Calculations on a neutral vacancy in beta-Hg (32-atom host supercell) with DFT (PBEsol) yield an electronic DOS in a window of about ±0.4 eV centered on the Fermi energy of 0.221 states/eV per atom.
Calculations on a nanosheet of Bi$_2$O$_2$BrI in P4mm, #99 (number of layers: 2) with DFT (LDA) (remark: doubtful) yield an IP of 6.5 eV.
With DFT (PBEsol), we obtain for the (010) surface of Sr2PdAuIn4 in Amm2 (4.6 Å film) a surface energy of 0.9 J m⁻².
With MACE-MPA-0 (machine-learned potential), we obtain for neutral antisite sodium on the copper sublattice in NaCuS in P6$_3$/mmc, #194 (supercell size: 24 atoms, reference: pure elements) an E$_f$ of -0.1 eV.
Calculations on a neutral In vacancy (12-fold site) in Y3AgIn5 in P31m (27-atom cell) with HSEsol yield an electronic DOS in a window of about ±0.4 eV centered on the Fermi energy of 0.351 states/eV per atom.
Calculations on a neutral Hf vacancy in Cs2Ag2HfSe4 in C222 (36-atom cell) with HSE12 yield a theoretical widest band gap in the vicinity of the Fermi level of 1.736 eV, a theoretical gap between the highest occupied and lowest unoccupied levels of 0.875 eV, a net spin magnetization integrated over the cell of 2 μB and a maximum local spin moment of 0.339 μB.
With DFT (r2SCAN), we obtain for NiPtCu$_{12}$ in P$\bar{1}$, #2 a V/N of 12 Å³/atom.
With DFT (PBEsol), we obtain for the K$_2$AuCoO$_4$(010) surface in Amm2, #38 (4.4 Å thick layer) a magnetization M of 0.2 μB/atom.
With hybrid DFT (HSE06), we obtain for the Cs$_2$TlSb(100) surface in Imm2, #44 (9.2 Å thick layer) a mean NN distance of 3.314 Å, a distance between the top and bottom atomic planes of the slab of 9.434 Å and a minimum interatomic distance of 2.787 Å.
Calculations on the SrNiTeO$_6$(11$\bar{2}$0) surface in P312, #149 (5.0 Å thick layer) with DFT (PBEsol) yield an EA of 6.3 eV.
With hybrid DFT (HSE06), we obtain for La6Pd9Au3SiSb11 in C222 an electronic DOS in a window of about ±0.4 eV centered on the Fermi energy of 0.288 states/eV per atom.
With DFT (PBEsol), we obtain for the ZrPbO$_4$(100) surface in I4$_1$md, #109 (10.4 Å thick layer) an IP of 7.2 eV.
Calculations on FePt$_2$ in I4/mmm, #139 with MS-B86bl yield an electronic DOS in a window of about ±0.2 eV centered on the Fermi energy of 0.627 states/eV per atom, a ⟨v$_F$⟩ of 5.751 10⁵ m/s, a spin polarization near the Fermi level of -31.29 % and a maximum local spin moment of 3.152 μB.
With DFT (LDA), we obtain for a neutral yttrium vacancy in LaYNiCu in Amm2, #38 (supercell size: 24 atoms, reference: pure elements) (remark: doubtful: it includes the strain energy of another functional's geometry) an E$_f$ of 2.8 eV.
Calculations on a neutral Ba vacancy (9-fold site) in Ba2MgP2 in Cmc21 (30-atom cell, from the pure elements) with r2SCAN+D3(BJ)-ATM yield an E$_f$ of 5.2 eV.
Calculations on ScAl5N6 in P31m with MACE-MPA-0 (machine-learned potential) yield an enthalpy of formation of -1.5 eV per atom.
Calculations on a neutral gallium vacancy in CsGaSe$_2$ in C2/c, #15 (32-atom host supercell) with r2SCAN+D3(BJ)-ATM yield a net spin magnetization integrated over the cell of 1 μB and a maximum local spin moment of 0.248 μB.
Calculations on the CaPtGe(100) surface in Imm2, #44 (8.6 Å thick layer) with DFT (PBEsol) yield an electronic DOS in a window of about ±0.2 eV centered on the Fermi energy of 0.431 states/eV per atom.
Calculations on a neutral Ag vacancy (7-fold site) in Sr7Pd2Ag2 in Imm2 (33-atom cell, from the pure elements) with hybrid DFT (HSE06) (remark: doubtful: it includes the strain energy of another functional's geometry) yield an E$_f$ of 0.5 eV.
Calculations on platinum substituting for aluminum (next to 6 Al and 8 Ru) in Ru$_2$Al$_3$ in I4/mmm, #139 (with 6.67% platinum) with r2SCAN+D3(BJ)+SOC yield an electronic DOS in a window of about ±0.4 eV centered on the Fermi energy of 0.232 states/eV per atom.
Calculations on Pb$_5$SSe$_2$Te$_2$ in Fmm2, #42 with hybrid DFT (HSE06) yield a theoretical widest band gap in the vicinity of the Fermi level of 0.961 eV and a theoretical gap between the highest occupied and lowest unoccupied levels of 0.961 eV.
Calculations on the (10-10) surface of ErCuAl in P-62m (6.0 Å film) with DFT (PBEsol) yield a surface energy of 1.4 J m⁻².
Calculations on Cr$_3$GaC in Cmcm, #63 with MACE-MPA-0 (machine-learned potential) yield a G$_H$ of 82.77 GPa, a polycrystalline Young's modulus (Hill) of 213.4 GPa, an isotropic Poisson ratio (VRH) of 0.289, a polycrystalline P-wave velocity of 6.299 km/s, a transverse sound velocity v$_t$ of the polycrystalline aggregate of 3.431 km/s and a Debye temperature from elastic constants of 508.9 K.
With hybrid DFT (HSE06), we obtain for a sheet of ReOF2 an IP of 7.5 eV.
With DFT (LDA), we obtain for ZrAgAl in P-6m2 an electronic DOS in a window of about ±0.2 eV centered on the Fermi energy of 0.709 states/eV per atom and a ⟨v$_F$⟩ of 3.529 10⁵ m/s.
Calculations on TiAu$_2$Cu in P4/mmm, #123 with DFT (PBEsol) yield a bulk modulus K of 157 GPa.
With DFT (r2SCAN), we obtain for lithium substituting for silicon in Hf$_5$Si$_3$ in P6$_3$/mcm, #193 (substituted fraction x = 1/12) an electronic DOS in a window of about ±0.4 eV centered on the Fermi energy of 0.492 states/eV per atom.
With r2SCAN-L, we obtain for the BaSiF$_6$(110) surface in Fm$\bar{3}$m, #225 (15.1 Å thick layer) (remark: doubtful: it includes the strain energy of another functional's geometry) a surface energy of 0.5 J m⁻².
Calculations on a neutral carbon vacancy in Sc$_3$CAs in Cmcm, #63 (30-atom host supercell) with rMS-RPBEl yield an electronic DOS in a window of about ±0.4 eV centered on the Fermi energy of 0.720 states/eV per atom.
With LDA+SOC, we obtain for gold substituting for niobium in 1T-NbS$_2$ (substituted fraction x = 1/9) an electronic DOS in a window of about ±0.4 eV centered on the Fermi energy of 0.508 states/eV per atom.
With r2SCAN+SOC, we obtain for the Nb$_4$GaGe(101) surface in P4/mcc, #124 (10.0 Å thick layer) an electronic DOS in a window of about ±0.2 eV centered on the Fermi energy of 0.733 states/eV per atom.
With DFT (r2SCAN), we obtain for the (100) surface of PrTeCl in P4/nmm (4.4 Å film) a surface energy of 0.2 J m⁻².